Calculated properties

1. Mg2Sn2As3P (C2), Sb on Sn's site: DD-RSH-CAM charge-state transition level (+/0) referenced to the VBM 1.49 eV, charge-state transition level (+/0) under the CBM 0.16 eV
2. tetragonal BiOCl, oxygen-site vacancy (V(O)): HSE06 hybrid DFT charge-state transition level (2+/0) referenced to the VBM 2.50 eV, charge-state transition level (2+/0) under the CBM 1.08 eV
3. AgInGeTe4 (I-4, tetragonal), fluorine-for-tellurium substitution (F(Te)): HSE06 hybrid DFT charge-state transition level (+/−) referenced to the VBM 0.66 eV, charge-state transition level (+/−) under the CBM 0.69 eV
4. InGaZnO4 (P2/m, monoclinic), aluminum-for-gallium substitution complexed with a nitrogen-for-oxygen substitution (Al(Ga)–N(O)), an ordered alloy: r2SCAN meta-GGA (remark: Al_Ga–N_O(+4) has rearranged away from the named sites; Al_Ga–N_O(+4) may not be converged) charge-state transition level (4+/2+) referenced to the VBM 0.00 eV
5. Bi6SeO12 (R-3), N on O's site, site 18f at 0.04 0.16 0.89: HSE06 hybrid DFT charge-state transition level (3+/2+) referenced to the VBM 0.59 eV, charge-state transition level (3+/2+) under the CBM 2.44 eV, charge-state transition level (0/−) referenced to the VBM 1.84 eV, charge-state transition level (0/−) under the CBM 1.18 eV
6. Ga2TeS2 (I4_1md, tetragonal), nitrogen-for-sulfur substitution (N(S)): r2SCAN+rVV10 with HSE06 band edges (remark: further charges may be stable) charge-state transition level (0/−) referenced to the VBM 0.84 eV, charge-state transition level (0/−) under the CBM 2.18 eV
7. Ca4GeP4 (P4_2/nmc, tetragonal), interstitial phosphorus (P(i)): r2SCAN with HSE06 band edges charge-state transition level (+/0) referenced to the VBM 0.78 eV, charge-state transition level (+/0) under the CBM 0.03 eV
8. CuMg2AlSe4 (I-42m, tetragonal), magnesium on the aluminum site (Mg(Al)): HSE06 hybrid DFT (remark: further charges may be stable) charge-state transition level (0/−) referenced to the VBM 0.45 eV, charge-state transition level (0/−) under the CBM 2.27 eV
9. BiSbTe3 (P2/m, monoclinic), bismuth-site vacancy (V(Bi)): r2SCAN+rVV10 with HSE06 band edges (remark: further charges may be stable) charge-state transition level (+/3−) referenced to the VBM 0.07 eV, charge-state transition level (+/3−) under the CBM 0.56 eV
10. ordered Cd0.8Zn0.2Se (R3m, rhombohedral), cadmium-site vacancy (V(Cd)), site 3a at 0 0 0.2: HSE06 hybrid DFT charge-state transition level (2+/0) referenced to the VBM 0.50 eV, charge-state transition level (2+/0) under the CBM 1.07 eV, charge-state transition level (0/−) referenced to the VBM 0.54 eV, charge-state transition level (0/−) under the CBM 1.03 eV, charge-state transition level (−/2−) referenced to the VBM 0.72 eV, charge-state transition level (−/2−) under the CBM 0.84 eV
11. La3CoWO6S3 (P6_3/m, hexagonal), nitrogen-for-oxygen substitution (N(O)): r2SCAN with HSE06 band edges (remark: further charges may be stable) charge-state transition level (0/−) referenced to the VBM 0.50 eV, charge-state transition level (0/−) under the CBM 1.48 eV
12. Bi2O2(TeO3) (Aem2), Bi vacancy, site 4c at 0.38 0.25 0.48: HSE06 hybrid DFT (remark: further charges may be stable) charge-state transition level (2+/+) referenced to the VBM 0.33 eV, charge-state transition level (2+/+) under the CBM 2.81 eV, charge-state transition level (+/−) referenced to the VBM 1.35 eV, charge-state transition level (+/−) under the CBM 1.79 eV, charge-state transition level (−/3−) referenced to the VBM 1.37 eV, charge-state transition level (−/3−) under the CBM 1.77 eV
13. wurtzite BeO (P6_3mc, hexagonal), boron-for-beryllium substitution complexed with a boron-for-beryllium substitution (B(Be)–B(Be)): HSE06 hybrid DFT charge-state transition level (2+/0) referenced to the VBM 6.07 eV, charge-state transition level (2+/0) under the CBM 3.51 eV, charge-state transition level (0/−) referenced to the VBM 7.50 eV, charge-state transition level (0/−) under the CBM 2.08 eV, charge-state transition level (−/2−) referenced to the VBM 7.78 eV, charge-state transition level (−/2−) under the CBM 1.79 eV
14. Ag2HgSnSe3S (Cm, monoclinic), sulfur-site vacancy (V(S)): r2SCAN+rVV10 with HSE06 band edges (remark: further charges may be stable) charge-state transition level (2+/0) referenced to the VBM 0.15 eV, charge-state transition level (2+/0) under the CBM 0.45 eV
15. GaAl2Sb3 (Cc, monoclinic), interstitial hydrogen atom (H(i)): HSE06 hybrid DFT charge-state transition level (+/−) referenced to the VBM 0.61 eV, charge-state transition level (+/−) under the CBM 0.98 eV
16. Ca4As3 (Pbam, orthorhombic), germanium-for-arsenic substitution (Ge(As)), site 4f at 0 0.5 0.12: HSE06 hybrid DFT (remark: further charges may be stable) charge-state transition level (0/−) referenced to the VBM 0.07 eV, charge-state transition level (0/−) under the CBM 1.05 eV